{"compound": "Magnéli phase Ti4O7", "method": "optB88-vdW//rev-vdW-DF2", "remark": "not checked against measurements; open d shells are described poorly without a U", "energy of formation [eV/atom]": -3.26, "expt.": "formation enthalpy -3389.6 kJ/mol (298 K)"}
{"compound": "pristine Si(100) in the p(2×2) asymmetric-dimer structure", "system": "one impact of a neutral 25 eV Cl atom, θ_i = 0° from the normal, aim point 0.1 Å off the topmost Si, impact parameter b = 0.10 Å (top Si) and 1.82 Å (Si, 1.4 Å deep), T_slab = 0 K", "method": "r2SCAN+rVV10 on r2SCAN geometries", "remark": "not checked against measurements; one trajectory, not a mean", "lasting energy change (of the relaxed slab holding the Cl and whatever left it, at rest, over the untouched slab and the free projectile) [eV]": 3.47}
{"compound": "polar orthorhombic (Pca21) HfO2 with Ti on 6.25% of the cation sites", "system": "(001) film at +2% biaxial strain, one quasi-random Hf30Ti2O64 cell, single domain, axis 1 the long one and 3 along the polarization as counted from fluorite", "method": "PBEsol", "remark": "not checked against measurements", "piezoelectric constant d33,f of a clamped film (along its normal) [pm/V]": -6.21}
{"compound": "reaction Ru(hfac)* → Ru(CF3C(O)CC(CF3)O)* + H* on Ru(0001)", "system": "hfac: hexafluoroacetylacetonate", "method": "harmonic transition-state theory on r2SCAN+rVV10//rev-vdW-DF2", "remark": "the same calculation in rev-vdW-DF2 missed its lab check on barriers", "log10 of the forward rate constant in s⁻¹ (200 °C)": 10.0, "log10 of the forward rate constant in s⁻¹ (300 °C)": 10.5, "log10 of the forward rate constant in s⁻¹ (400 °C)": 11.0, "log10 of the backward rate constant in s⁻¹ (300 °C, per site at unit coverages)": 7.5}